Relaxed structures from a DFT study of Al(Me-amd)I adsorbed on Al-terminated Ni2Al3(10-11)

They can include metastable forms and reference structures, such as a clean host or a free molecule. Learned potentials proposed many of the starting structures, and made any amorphous part.

A slab (Al61C4H9IN2Ni30), relaxed in rev-vdW-DF2 with the first 50 atoms held:
107
Lattice="11.7163 0 0 -5.5533 10.3166 0 0 0 27.5" pbc="T T F"
Al 5.361 1.13 6
Al 1.908 3.193 6
Al -1.546 5.256 6
Al 6.716 7.32 6
Al 3.262 9.383 6
Al 2.685 0.572 6.108
Al 8.154 1.882 6.054
Al -0.769 2.635 6.108
Al 4.7 3.946 6.054
Al 7.493 4.698 6.108
Al 1.246 6.009 6.054
Al 4.039 6.762 6.108
Al -2.208 8.072 6.054
Al 0.585 8.825 6.108
Al 6.055 10.136 6.054
Ni 9.837 0.777 7.418
Ni 6.383 2.841 7.418
Ni 2.929 4.904 7.418
Ni -0.524 6.967 7.418
Ni -3.978 9.031 7.418
Ni 7.162 0.221 7.528
Ni 3.708 2.284 7.528
Ni 0.254 4.348 7.528
Ni -3.2 6.411 7.528
Ni 5.063 8.474 7.528
Al 2.598 0.427 8.839
Al -0.856 2.49 8.839
Al 7.407 4.553 8.839
Al 3.953 6.617 8.839
Al 0.499 8.68 8.839
Al 5.391 1.179 8.892
Al 8.184 1.932 8.946
Al 1.937 3.243 8.892
Al 4.73 3.995 8.946
Al -1.517 5.306 8.892
Al 1.276 6.059 8.946
Al 6.746 7.369 8.892
Al -2.178 8.122 8.946
Al 3.292 9.433 8.892
Al 6.085 10.185 8.946
Ni 7.074 0.074 10.257
Ni 3.62 2.138 10.257
Ni 0.166 4.201 10.257
Ni -3.287 6.264 10.257
Ni 4.975 8.328 10.257
Ni 0.945 1.582 10.366
Ni 9.207 3.645 10.366
Ni 5.753 5.708 10.366
Ni 2.299 7.771 10.366
Ni -1.155 9.835 10.366
Al 4.673 3.862 11.639
Al 1.188 5.911 11.64
Al -2.268 8.008 11.639
Al 2.601 0.44 11.711
Al 8.104 1.783 11.688
Al -0.835 2.524 11.733
Al 7.417 4.562 11.711
Al 3.977 6.641 11.71
Al 0.509 8.713 11.71
Al 3.326 9.49 11.717
Al 5.991 10.044 11.688
Al 5.411 1.228 11.778
Al 1.979 3.276 11.753
Al -1.508 5.359 11.753
Al 6.779 7.41 11.778
Ni 2.173 7.561 13.145
Ni 9.883 0.854 13.167
Ni 0.84 1.421 13.193
Ni 9.115 3.477 13.193
Ni 5.636 5.527 13.204
Ni -1.259 9.646 13.204
Ni 6.502 2.912 13.328
Ni 2.994 4.973 13.25
Ni -0.494 7.057 13.25
Ni -3.972 9.169 13.328
Al 2.792 0.706 14.435
Al 1.869 3.202 14.432
Al 4.536 3.595 14.388
Al 7.559 4.856 14.436
Al -1.521 5.226 14.432
Al 1.091 5.75 14.425
Al -2.439 7.761 14.387
Al 3.229 9.328 14.359
Al 5.52 1.045 14.463
Al 4.02 6.784 14.483
Al 6.567 7.419 14.463
Al 0.613 8.818 14.483
Al -0.773 2.628 14.591
Al 8.206 1.743 14.674
Al 5.908 10.115 14.673
N 11.042 0.43 16.52
N 8.962 1.673 16.521
C 10.5 1.886 16.466
Al 3.668 10.061 16.741
H 1.307 0.69 17.3
H 8.256 3.541 17.303
H 7.139 2.159 17.444
H -4.938 9.371 17.443
C 0.38 0.128 17.511
C 8.197 2.459 17.512
H 0.383 2.844 17.548
H -1.128 3.748 17.549
C -0.709 2.733 17.619
H 0.064 0.334 18.544
H 8.528 2.276 18.545
H -0.951 2.329 18.617
I 3.136 9.173 19.063

A slab (Al61C4H9IN2Ni30), relaxed in rev-vdW-DF2 with the first 50 atoms held:
107
Lattice="11.7163 0 0 -5.5533 10.3166 0 0 0 27.5" pbc="T T F"
Al 5.361 1.13 6
Al 1.908 3.193 6
Al -1.546 5.256 6
Al 6.716 7.32 6
Al 3.262 9.383 6
Al 2.685 0.572 6.108
Al 8.154 1.882 6.054
Al -0.769 2.635 6.108
Al 4.7 3.946 6.054
Al 7.493 4.698 6.108
Al 1.246 6.009 6.054
Al 4.039 6.762 6.108
Al -2.208 8.072 6.054
Al 0.585 8.825 6.108
Al 6.055 10.136 6.054
Ni 9.837 0.777 7.418
Ni 6.383 2.841 7.418
Ni 2.929 4.904 7.418
Ni -0.524 6.967 7.418
Ni -3.978 9.031 7.418
Ni 7.162 0.221 7.528
Ni 3.708 2.284 7.528
Ni 0.254 4.348 7.528
Ni -3.2 6.411 7.528
Ni 5.063 8.474 7.528
Al 2.598 0.427 8.839
Al -0.856 2.49 8.839
Al 7.407 4.553 8.839
Al 3.953 6.617 8.839
Al 0.499 8.68 8.839
Al 5.391 1.179 8.892
Al 8.184 1.932 8.946
Al 1.937 3.243 8.892
Al 4.73 3.995 8.946
Al -1.517 5.306 8.892
Al 1.276 6.059 8.946
Al 6.746 7.369 8.892
Al -2.178 8.122 8.946
Al 3.292 9.433 8.892
Al 6.085 10.185 8.946
Ni 7.074 0.074 10.257
Ni 3.62 2.138 10.257
Ni 0.166 4.201 10.257
Ni -3.287 6.264 10.257
Ni 4.975 8.328 10.257
Ni 0.945 1.582 10.366
Ni 9.207 3.645 10.366
Ni 5.753 5.708 10.366
Ni 2.299 7.771 10.366
Ni -1.155 9.835 10.366
Al 8.127 1.802 11.641
Al 4.659 3.859 11.641
Al 1.19 5.931 11.641
Al -2.265 8.01 11.641
Al 1.97 3.298 11.74
Al 7.43 4.551 11.706
Al 3.974 6.653 11.711
Al 6.782 7.402 11.748
Al 0.485 8.699 11.705
Al 3.303 9.48 11.748
Al 5.994 10.033 11.679
Al 2.635 0.47 11.761
Al 5.439 1.213 11.769
Al -0.835 2.543 11.761
Al -1.51 5.364 11.769
Ni 0.84 1.406 13.123
Ni 9.887 0.83 13.237
Ni 2.995 5.013 13.212
Ni 5.663 5.527 13.169
Ni 2.183 7.606 13.17
Ni -3.956 9.099 13.237
Ni 6.438 2.931 13.265
Ni 9.117 3.406 13.297
Ni -0.471 7.058 13.265
Ni -1.322 9.642 13.297
Al 7.924 1.501 14.378
Al 1.933 3.233 14.393
Al 4.567 3.76 14.445
Al 7.59 4.828 14.43
Al 1.145 5.802 14.445
Al 6.635 7.339 14.429
Al -2.434 7.689 14.378
Al 0.654 8.972 14.43
Al 3.317 9.321 14.429
Al 5.194 1.188 14.454
Al -1.417 5.137 14.453
Al 4.051 6.78 14.488
Al 5.942 9.947 14.593
Al 2.514 0.523 14.67
Al -0.731 2.463 14.669
C 0.205 0.343 16.468
N 1.743 0.558 16.518
N -0.336 1.799 16.517
Al 1.481 2.479 16.754
H 9.378 1.531 17.241
H -3.103 8.983 17.243
H 3.57 0.043 17.418
H -1.65 3.167 17.417
C 10.3 2.092 17.479
C -3.042 10.06 17.48
H 6.281 8.802 17.56
H 4.771 9.705 17.559
C 5.863 9.817 17.625
H 10.588 1.874 18.518
H -3.369 10.212 18.519
H 6.107 10.226 18.621
I 2.019 3.385 19.066

A slab (Al61C4H9IN2Ni30), relaxed in rev-vdW-DF2 with the first 50 atoms held:
107
Lattice="11.7163 0 0 -5.5533 10.3166 0 0 0 27.5" pbc="T T F"
Al 5.361 1.13 6
Al 1.908 3.193 6
Al -1.546 5.256 6
Al 6.716 7.32 6
Al 3.262 9.383 6
Al 2.685 0.572 6.108
Al 8.154 1.882 6.054
Al -0.769 2.635 6.108
Al 4.7 3.946 6.054
Al 7.493 4.698 6.108
Al 1.246 6.009 6.054
Al 4.039 6.762 6.108
Al -2.208 8.072 6.054
Al 0.585 8.825 6.108
Al 6.055 10.136 6.054
Ni 9.837 0.777 7.418
Ni 6.383 2.841 7.418
Ni 2.929 4.904 7.418
Ni -0.524 6.967 7.418
Ni -3.978 9.031 7.418
Ni 7.162 0.221 7.528
Ni 3.708 2.284 7.528
Ni 0.254 4.348 7.528
Ni -3.2 6.411 7.528
Ni 5.063 8.474 7.528
Al 2.598 0.427 8.839
Al -0.856 2.49 8.839
Al 7.407 4.553 8.839
Al 3.953 6.617 8.839
Al 0.499 8.68 8.839
Al 5.391 1.179 8.892
Al 8.184 1.932 8.946
Al 1.937 3.243 8.892
Al 4.73 3.995 8.946
Al -1.517 5.306 8.892
Al 1.276 6.059 8.946
Al 6.746 7.369 8.892
Al -2.178 8.122 8.946
Al 3.292 9.433 8.892
Al 6.085 10.185 8.946
Ni 7.074 0.074 10.257
Ni 3.62 2.138 10.257
Ni 0.166 4.201 10.257
Ni -3.287 6.264 10.257
Ni 4.975 8.328 10.257
Ni 0.945 1.582 10.366
Ni 9.207 3.645 10.366
Ni 5.753 5.708 10.366
Ni 2.299 7.771 10.366
Ni -1.155 9.835 10.366
Al 4.671 3.862 11.633
Al -2.252 7.986 11.641
Al 5.989 10.067 11.624
Al 2.62 0.447 11.693
Al 5.407 1.229 11.748
Al 8.093 1.781 11.686
Al -0.828 2.528 11.742
Al 1.985 3.292 11.744
Al 7.424 4.594 11.74
Al 1.187 5.933 11.652
Al 3.963 6.638 11.703
Al 0.522 8.716 11.747
Al -1.498 5.34 11.805
Al 6.76 7.43 11.754
Al 3.321 9.463 11.76
Ni 9.119 3.495 13.142
Ni 9.831 0.863 13.238
Ni 0.872 1.386 13.152
Ni 6.463 2.889 13.245
Ni 3.005 5.002 13.248
Ni 5.626 5.535 13.204
Ni 2.177 7.591 13.213
Ni -3.939 9.149 13.225
Ni -1.259 9.64 13.196
Ni -0.496 7.021 13.297
Al 2.776 0.663 14.437
Al 5.518 1.033 14.414
Al 1.915 3.184 14.431
Al 4.55 3.613 14.373
Al 1.078 5.7 14.415
Al 4.09 6.911 14.444
Al 6.725 7.312 14.435
Al -2.414 7.78 14.384
Al 3.089 9.499 14.439
Al 5.838 9.85 14.374
Al -0.684 2.533 14.522
Al 7.433 4.695 14.549
Al -1.577 5.17 14.628
Al 0.543 8.767 14.553
Al 8.166 1.936 14.733
C 8.062 4.277 16.46
N -2.205 4.824 16.52
N 8.283 2.746 16.56
Al -1.51 3.028 16.837
H -2.493 6.833 17.209
H 6.406 2.049 17.343
H -0.855 6.159 17.415
H 6.169 4.392 17.494
C -1.928 5.918 17.468
H 7.07 5.91 17.459
H 7.794 0.957 17.55
C 7.486 2.013 17.57
C 7.18 4.821 17.57
H -2.155 5.644 18.509
H 7.653 2.391 18.589
H 7.558 4.618 18.587
I -0.712 2.605 19.215

A slab (Al61C4H9IN2Ni30), relaxed in rev-vdW-DF2 with the first 50 atoms held:
107
Lattice="11.7163 0 0 -5.5533 10.3166 0 0 0 27.5" pbc="T T F"
Al 5.361 1.13 6
Al 1.908 3.193 6
Al -1.546 5.256 6
Al 6.716 7.32 6
Al 3.262 9.383 6
Al 2.685 0.572 6.108
Al 8.154 1.882 6.054
Al -0.769 2.635 6.108
Al 4.7 3.946 6.054
Al 7.493 4.698 6.108
Al 1.246 6.009 6.054
Al 4.039 6.762 6.108
Al -2.208 8.072 6.054
Al 0.585 8.825 6.108
Al 6.055 10.136 6.054
Ni 9.837 0.777 7.418
Ni 6.383 2.841 7.418
Ni 2.929 4.904 7.418
Ni -0.524 6.967 7.418
Ni -3.978 9.031 7.418
Ni 7.162 0.221 7.528
Ni 3.708 2.284 7.528
Ni 0.254 4.348 7.528
Ni -3.2 6.411 7.528
Ni 5.063 8.474 7.528
Al 2.598 0.427 8.839
Al -0.856 2.49 8.839
Al 7.407 4.553 8.839
Al 3.953 6.617 8.839
Al 0.499 8.68 8.839
Al 5.391 1.179 8.892
Al 8.184 1.932 8.946
Al 1.937 3.243 8.892
Al 4.73 3.995 8.946
Al -1.517 5.306 8.892
Al 1.276 6.059 8.946
Al 6.746 7.369 8.892
Al -2.178 8.122 8.946
Al 3.292 9.433 8.892
Al 6.085 10.185 8.946
Ni 7.074 0.074 10.257
Ni 3.62 2.138 10.257
Ni 0.166 4.201 10.257
Ni -3.287 6.264 10.257
Ni 4.975 8.328 10.257
Ni 0.945 1.582 10.366
Ni 9.207 3.645 10.366
Ni 5.753 5.708 10.366
Ni 2.299 7.771 10.366
Ni -1.155 9.835 10.366
Al 8.125 1.799 11.633
Al 1.202 5.922 11.641
Al -2.274 8.004 11.624
Al 2.626 0.465 11.743
Al 5.439 1.229 11.744
Al -0.838 2.53 11.74
Al 4.641 3.869 11.652
Al 7.416 4.575 11.703
Al 3.975 6.653 11.747
Al 0.52 8.7 11.693
Al 3.308 9.482 11.748
Al 5.994 10.034 11.685
Al 1.956 3.276 11.806
Al -1.503 5.367 11.754
Al 6.775 7.4 11.759
Ni 0.857 1.431 13.142
Ni 9.916 0.825 13.243
Ni 6.458 2.938 13.247
Ni 9.08 3.471 13.203
Ni 5.631 5.527 13.213
Ni -0.485 7.085 13.225
Ni 2.194 7.576 13.196
Ni -3.984 9.116 13.238
Ni -1.228 9.639 13.153
Ni 2.957 4.957 13.297
Al 5.369 1.121 14.431
Al 8.003 1.549 14.374
Al 4.531 3.636 14.415
Al 7.544 4.847 14.444
Al -1.536 5.248 14.436
Al 1.039 5.716 14.384
Al 6.542 7.436 14.438
Al -2.425 7.784 14.373
Al 0.677 8.917 14.437
Al 3.419 9.286 14.413
Al 2.769 0.469 14.524
Al -0.832 2.629 14.548
Al 1.875 3.106 14.631
Al 3.996 6.703 14.553
Al 6.066 10.188 14.73
C -0.205 2.209 16.46
N 1.244 2.758 16.521
N 0.017 0.679 16.558
Al 1.94 0.96 16.839
H 0.953 4.763 17.218
H 4.3 10.297 17.331
H 2.592 4.091 17.422
H 9.616 2.324 17.487
H -1.196 3.84 17.462
C 1.519 3.848 17.474
H 5.687 9.204 17.543
C -1.089 2.75 17.569
C 5.38 10.261 17.563
H 1.291 3.568 18.513
H 11.095 0.321 18.583
H -0.716 2.542 18.586
I 2.732 0.542 19.219

A slab (Al61C4H9IN2Ni30), relaxed in rev-vdW-DF2 with the first 50 atoms held:
107
Lattice="11.7163 0 0 -5.5533 10.3166 0 0 0 27.5" pbc="T T F"
Al 5.361 1.13 6
Al 1.908 3.193 6
Al -1.546 5.256 6
Al 6.716 7.32 6
Al 3.262 9.383 6
Al 2.685 0.572 6.108
Al 8.154 1.882 6.054
Al -0.769 2.635 6.108
Al 4.7 3.946 6.054
Al 7.493 4.698 6.108
Al 1.246 6.009 6.054
Al 4.039 6.762 6.108
Al -2.208 8.072 6.054
Al 0.585 8.825 6.108
Al 6.055 10.136 6.054
Ni 9.837 0.777 7.418
Ni 6.383 2.841 7.418
Ni 2.929 4.904 7.418
Ni -0.524 6.967 7.418
Ni -3.978 9.031 7.418
Ni 7.162 0.221 7.528
Ni 3.708 2.284 7.528
Ni 0.254 4.348 7.528
Ni -3.2 6.411 7.528
Ni 5.063 8.474 7.528
Al 2.598 0.427 8.839
Al -0.856 2.49 8.839
Al 7.407 4.553 8.839
Al 3.953 6.617 8.839
Al 0.499 8.68 8.839
Al 5.391 1.179 8.892
Al 8.184 1.932 8.946
Al 1.937 3.243 8.892
Al 4.73 3.995 8.946
Al -1.517 5.306 8.892
Al 1.276 6.059 8.946
Al 6.746 7.369 8.892
Al -2.178 8.122 8.946
Al 3.292 9.433 8.892
Al 6.085 10.185 8.946
Ni 7.074 0.074 10.257
Ni 3.62 2.138 10.257
Ni 0.166 4.201 10.257
Ni -3.287 6.264 10.257
Ni 4.975 8.328 10.257
Ni 0.945 1.582 10.366
Ni 9.207 3.645 10.366
Ni 5.753 5.708 10.366
Ni 2.299 7.771 10.366
Ni -1.155 9.835 10.366
Al 8.101 1.806 11.617
Al 6.004 10.055 11.63
Al 2.63 0.467 11.737
Al 5.429 1.203 11.748
Al -0.843 2.502 11.683
Al 4.624 3.83 11.693
Al 7.428 4.554 11.685
Al 1.196 5.938 11.653
Al 3.954 6.649 11.722
Al -2.263 7.977 11.668
Al 0.503 8.679 11.72
Al 1.946 3.305 11.754
Al -1.496 5.335 11.842
Al 6.765 7.415 11.773
Al 3.303 9.483 11.764
Ni 5.685 5.549 13.03
Ni 9.887 0.89 13.227
Ni 0.856 1.398 13.177
Ni 6.388 2.907 13.218
Ni 9.11 3.438 13.187
Ni -3.953 9.107 13.224
Ni -1.275 9.656 13.22
Ni 3.015 4.979 13.282
Ni -0.486 7.052 13.308
Ni 2.184 7.579 13.264
Al 7.899 1.517 14.327
Al 5.156 1.264 14.429
Al -0.646 2.73 14.408
Al 2.116 3.091 14.421
Al 7.471 4.607 14.448
Al 1.079 5.657 14.404
Al 5.88 9.863 14.38
Al 4.078 6.75 14.533
Al 6.681 7.245 14.535
Al -2.39 7.851 14.478
Al 0.646 8.99 14.459
Al 3.308 9.351 14.454
Al 2.62 0.498 14.557
Al -1.544 5.198 14.634
Al 4.751 4.01 14.698
N 5.356 6.592 16.041
N 7.034 4.811 16.404
C 5.529 5.123 16.359
Al -3.222 6.123 16.423
H 6.72 2.756 16.923
H 5.261 8.519 16.89
H 8.411 3.331 17.027
C 7.36 3.611 17.209
C 5.261 7.472 17.23
H 3.76 5.06 17.584
C 4.815 4.755 17.658
H 4.815 3.668 17.817
H 4.332 7.306 17.798
H 6.12 7.335 17.906
H 7.239 3.798 18.287
H 5.246 5.231 18.556
I -2.615 7.186 18.661
